low-cristobalite SiO₂(101) (single-silanol coverage: 4.9 nm⁻²), band of the bend of OH bonded to Si (mixed with the Si-O stretch of OH bonded to Si; one mode per cell) at the reacting site after the step O-HfCl3* + H2Se → O-HfCl2(SeH)* + HCl (earlier: HfCl4 binds at O-H and loses Cl as HCl), cell covering 1.6 square nanometres by r2SCAN+rVV10 (remark: not checked against measurements; the product may have lower forms) → surface-normal component of the infrared intensity per cell 3.5 km/mol